We ran DFT (PBEsol) on the F_i defect in rhodium [Fm-3m, No. 225] (remark: not checked against measurements; may not be converged with the cell's size) and found that its ΔEf relative to the most stable F site is 1.57 eV. We ran HSE06 ΔSCF on r²SCAN+rVV10 geometries on an O atom (in C3H7O2Si; bonded to C; accepting 2 H bonds from O) of the adsorbed product of the step O-SiMe2(NMe2)* + HCOOH → O-SiMe2(O2CH)* + HNMe2 (earlier: SiMe2(NMe2)2 binds at O-H and loses NMe2 as HNMe2) on α-cristobalite SiO2(101) surface with 4.9 single silanol groups per nm² (coverage 0.61 per nm²) (remark: not checked against measurements; the product may have lower forms) and found that its EB(O 1s) − EB(O 1s, O bonded to C in HCOOH gas) is -0.05 eV. We ran r²SCAN+rVV10 on a slab model of the orthorhombic Pca21 Hf0.5Zr0.5O2 (110) surface (free-standing, 8 cation layers) (polar axis c, Hf and Zr in alternate planes, with 3 H2O taken up on each face per 37 Å² cell) (remark: not checked against measurements; sensitive to the arrangement of H; the k-mesh can miss a band edge) and found that its electron affinity from the bulk CBM, averaged over both surfaces is 1.27 eV. When an O vacancy with added 2 F near the interface of amorphous HfO2 on amorphous In2O3 (0.6 Å into the amorphous In2O3 from interface 1) is calculated with HSE06 hybrid DFT (remark: one site in one model; the glass itself may hold the carrier; this method missed its lab check), the thermodynamic charge-state transition energy (+2/0) measured from the valence band top of amorphous In2O3 is 0.91 eV. We ran DD-r²SCAN on the Cr_Ga defect in IGZO [P2/m, No. 10] (with its cations ordered, net spin 1 μB at charge +2 and 2 μB at charge +1) and found that its (+/2+) thermodynamic transition level above the valence band edge is 0.64 eV and its (+/2+) thermodynamic transition level below the conduction band edge is 3.44 eV. When SiHI(ads) → SiH(ads) + I(ads) on Si-terminated NbSi2(10-12) is calculated with r²SCAN+rVV10//rev-vdW-DF2 (remark: not checked against measurements), the energy of reaction with all species adsorbed separately is -0.80 eV. When the reaction MoBr4* + SiCl3* → MoBr3* + SiBrCl3* on Si-terminated Mo3Si(110) is calculated with r²SCAN+rVV10//rev-vdW-DF2 (remark: the same calculation in rev-vdW-DF2 missed its lab check), the activation energy Ea (reference: reactants adsorbed separately) is 0.84 eV. We ran optB88-vdW//rev-vdW-DF2 on SiH3CH3/NiSi(010) (Ni/Si-terminated, axis convention b < a < c) (remark: the same calculation in rev-vdW-DF2 missed its lab check on binding energies) and found that its harmonic-oscillator adsorption free energy at 10 Pa, 200 °C is 0.42 eV, its harmonic-oscillator adsorption free energy at 10 Pa, 300 °C is 0.67 eV and its harmonic-oscillator adsorption free energy at 10 Pa, 400 °C is 0.91 eV. We ran DD-PBE0 on HSE06 geometries on the V_Si defect in diamond cubic silicon (charge -1, spin 1/2, about C2v symmetry, nucleus: Si with 4 Si at 2.35 to 2.36 Å, 3.99 Å from the atom with the most spin, mean of 4 alike) (remark: not the lowest state that a search found; the ground state is unsure) and found that its spin density integrated over the atom's Voronoi cell is 0.017 electrons. When the Pt_Ge defect in alpha-germanium is calculated with DD-RSH-CAM (remark: a further charge may be stable; this method missed its lab check), the maximum stable charge state, q_max is 0.00 e and the lowest value of q among the stable charge states is -1 e. We ran DFT-LDA on the perovskite polymorph of SrSnO3 ((001) film at +1% biaxial strain, space group Pnma, pseudocubic axes a ≤ b, single domain at 0 K and fixed strain) (remark: not checked against measurements) and found that its static relative permittivity εr (lowest principal value) is 15.4, its intermediate principal static relative permittivity is 16.4 and its static dielectric constant εs (largest principal component) is 17.7. When thermal ALD of RhAl on Al/Rh-terminated RhAl(110) from RhH(PF3)4, then AlH(CH3)2 (doses: 10 Pa for 2 s then 100 Pa for 10 s, with 5 s purges) is calculated with a mean-field microkinetic model on RPBE//rev-vdW-DF2 (worse than guessing on published processes) (remark: this model missed its lab check; growth from the precursor alone may be false; saturation is unsure, as dense layers rebuild the surface; the cycles deposit an excess of the co-reactant's metal, with solid C favoured; the co-reactant alone keeps depositing its own metal), the net growth per cycle (GPC) of Al at 400 °C is 7.3 atoms/nm² and the net growth per cycle (GPC) of Rh at 400 °C is 0.00 atoms/nm². We ran r2SCAN meta-GGA on HfO2 (T phase, P42/nmc symmetry) (clamped to the polar phase's (111) plane at +1% biaxial strain, in its own lowest orientation) (remark: the same calculation in r2SCAN+rVV10 missed its lab check) and found that its energy relative to the polar orthorhombic Pca2_1 film is 78.3 meV per formula unit. When the reaction CH3C(O)O* → CH2C(O)O* + H* on Ru(0001) is calculated with rev-vdW-DF2, the C-H separation at the saddle point for the dissociating bond is 1.47 Å, the ν‡ (magnitude of the imaginary frequency, fixed slab) is 871 cm^-1, the net Bader charge of the adsorbate at the transition state is -0.79 e and the change in forward activation energy on including zero-point energy is -0.17 eV. We ran r²SCAN+rVV10 on cubic zinc-blende Al0.67Sc0.33N with Si substituted on 12.5% of the cation sites and 4.17% of the cation sites left vacant for charge compensation (stress-free, one quasi-random Al24Sc16Si6N48 cell) and found that its effective coordination number of nitrogen is 3.5 and its mean interatomic distance from N to its bonded neighbors is 1.910 Å. We ran PBE0-D3(BJ)//ωB97X-D3(BJ) on the splitting of a free CF3COF molecule into neutral CF3CO and F fragments (parent molecule: trifluoroacetyl fluoride) (remark: not checked against measurements) and found that its bond cleavage energy at 0 K is 5.03 eV.